DFT results

With PBEsol, we obtain for BaHfO2F2 (R3m, #160) a calculated VBM–CBM gap of 4.51 eV.
Calculations on the indium gallium aluminum phosphide InGa2Al3P6 (Pm, #6) (+1.5% biaxial strain in the (010) plane, other dimensions held) with PBEsol (remark: doubtful) yield a conduction-band effective mass of 0.41 m₀.
Calculations on NbMoCo6 intermetallic (P-6m2, #187) with PET-OMat-S (machine-learned potential) yield a second-order elastic constant C44 of 101.9 GPa, a νH of 0.282, a longitudinal acoustic velocity (polycrystalline average) of 6.254 km s⁻¹, a polycrystalline transverse sound velocity of 3.444 km s⁻¹ and a ΘD (elastic) of 502.6 K.
With LDA, we obtain for LiAg7 intermetallic (Fm-3m, #225) (on the lattice of LiPt7) a near-Fermi-level density of states (DOS, window half-width ≈ 0.2 eV) of 0.268 states/eV per atom, a Voigt–Reuss–Hill shear modulus of 57.94 GPa, a modulus of elasticity (Hill average) of 158.5 GPa, a second-order elastic constant C11 of 237.2 GPa, a second-order elastic constant C12 of 180.4 GPa and a second-order elastic constant C44 of 92.98 GPa.
With RPBE, we obtain for Ni4FeRu3 intermetallic (R-3m, #166) (at 2.5 GPa) a near-Fermi-level density of states (DOS, window half-width ≈ 0.2 eV) of 1.431 states/eV per atom, a DOS spin polarization near EF of -18.49 % and a largest local spin magnetic moment μ_spin of 2.668 Bohr magnetons.
Calculations on RhCuAl2 intermetallic (Fm-3m, #225) with PBE yield a near-Fermi-level density of states (DOS, window half-width ≈ 0.2 eV) of 0.361 states/eV per atom, a mean Fermi velocity ⟨vF⟩ of 8.395 10⁵ m/s, an isotropically averaged Drude plasma energy of 7.167 eV and a bulk resistivity × MFP, directional mean of 8.358 10⁻¹⁶ Ω m².
With PBEsol, we obtain for the yttrium scandium gallium nitride YSc4GaN6 (Cm, #8) (on the lattice of YSc4InN6) a conduction-band effective mass of 0.28 m₀.
Calculations on ordered Hg0.5Zn0.5S0.75Se0.25 (P3m1, #156) (+1.2% biaxial strain in the (11-20) plane) with PBE yield a length of lattice vector a of 4.100 Å, a c of 27.37 Å, a density ρ of 5.966 g cm⁻³, an average nearest-neighbour interatomic distance of 2.457 Å, a smallest first-neighbour distance of zinc of 2.349 Å and a longest Zn–neighbour distance in the first coordination sphere of 2.511 Å.